Computed values

* Cu1 Fe2 Ni5 (space group P4/mmm): r²SCAN B_0 204 GPa
* ScIr6SnB (space group F-43m): r²SCAN B_0 273 GPa
* In1 Sb1 Te3 (space group R3m): r2SCAN+rVV10 B_0 30 GPa
* S7 Te1 (space group P21/c): r2SCAN+rVV10 B_0 9 GPa
* Co1 Mo1 O6 Te1 (space group P21212): r2SCAN+U+rVV10 B_0 71 GPa
* Fe15 Pd1 (space group Pm-3m): r²SCAN B_0 180 GPa
* Hf2Mn3Co (space group P63/mmc): r²SCAN B_0 126 GPa
* Co2 Cr1 Si2 V1 (space group P-62m): r²SCAN B_0 175 GPa
* Se2 Te1 (space group Ama2): r2SCAN+rVV10 B_0 13 GPa
* Mo2 O7 Si2 (space group P21/c): r2SCAN+U B_0 153 GPa
* Ge2 O6 Pb1 (space group P-31m): r²SCAN B_0 189 GPa
* Be2 Re1 (space group P6/mmm): r²SCAN B_0 230 GPa
* ZrP2S6 (space group C2/m): r2SCAN+rVV10 B_0 18 GPa
* K1 Mg1 P1 (space group P4/nmm): r2SCAN+rVV10 B_0 35 GPa
* ordered CoGe0.5Si0.5 (space group P21): r²SCAN B_0 209 GPa
* MnReN2 (space group R3m): r²SCAN B_0 231 GPa
* ordered Cd0.75Zn0.25Te (space group P-43m): r2SCAN+rVV10 B_0 45 GPa
* MgCu2-type ScNi2: r²SCAN B_0 156 GPa
* BaFeNiP2 (space group I-4m2): r²SCAN B_0 76 GPa
* Hg2 K2 O4 (space group Cmmm): r²SCAN B_0 36 GPa
* GaAlSbSe (space group P-3m1): r2SCAN+rVV10 B_0 38 GPa
* ordered Mg0.5Zn0.5Mn (space group Fm-3m): r²SCAN B_0 72 GPa
* Cr2 S1 Se2 (space group C2/c): r2SCAN+rVV10 B_0 68 GPa
* ordered HfI1.5Br1.5 (space group P-62m): r²SCAN B_0 7 GPa
* TmFePt6 (space group P4/mmm): r²SCAN B_0 220 GPa
* ordered PrB2O4I0.5Cl0.5 (space group P-1): r2SCAN+rVV10 B_0 78 GPa
* Sc4O5 (space group I4/m): r²SCAN B_0 171 GPa
* KSrAs (space group P4/nmm): r²SCAN B_0 19 GPa
* C2 Cr4 Ga1 Ge1 (space group P63/mmc): r²SCAN B_0 144 GPa
* As1 Cd1 K4 P1 (space group R3m): r²SCAN B_0 17 GPa
* Be1 C1 N2 (space group Pca21): r²SCAN B_0 93 GPa
* KFe5Ti5F36 (space group P2/m): r2SCAN+U B_0 25 GPa